Simulation summary

interstitial H near the interface of amorphous Al2O3 on β-Ga2O3(-201), 1.2 Å inside a-Al2O3 from interface 2, coordinated by 1 O (q = +1) or 1 Ga (q = -1) by r2SCAN meta-GGA (remark: one site in one model; the same calculation in HSE06 missed its lab check) -> disproportionation energy U_eff for 2 D^q → D^(q+1) + D^(q−1), q = 0 -3.34 eV